First-principles data

With r2SCAN, we obtain for MnGaAl in Amm2, no. 38 an average energy of a set of vacancies of 1.80 eV. Calculations on BaCoTeO6 in P312 with r²SCANh yield a calculated energy band gap of 2.39 eV. Calculations on the (001) surface of TiPd7Pb2 in I4/mmm, no. 139 with r2SCAN yield a vacuum work function of 4.13 eV. Calculations on BiInTe2 in R3m, no. 160 with r²SCAN+rVV10 yield a formation energy of -0.24 eV/atom. Calculations on InSbSe in Pm, no. 6 with HSE06 yield a calculated energy band gap of 1.33 eV. With r2SCAN, we obtain for Rh3ZnAl2 in P4/mmm, no. 123 a volume of 13.2 Å^3/atom. With r2SCAN, we obtain for the (10-1) surface of Mn5Ga in C2/m, no. 12 a specific surface energy of 1.60 J/m^2. With r²SCAN+rVV10, we obtain for the (120) surface of Zn2InPN4 in Pmn21, no. 31 a specific surface energy of 1.65 J/m^2. Calculations on a helium interstitial defect in CaAl2O4 in P21/c, no. 14 with r2SCAN yield a He binding energy (one added atom) of -0.52 eV, a relaxation volume of one He interstitial of 6.0 Å³ and a Δμ_tot of the cell upon incorporation of a single He atom of 0.00 μB. Calculations on Rb2Se2S in Cmc21 with r²SCAN+rVV10 yield a B_0 of 17 GPa. Calculations on TlTi4S8 in R-3m, no. 166 with r2SCAN yield a B_0 of 29 GPa. With r2SCAN, we obtain for NiIrP in Pnma, no. 62 a net spin moment of 0.00 Bohr magnetons per atom.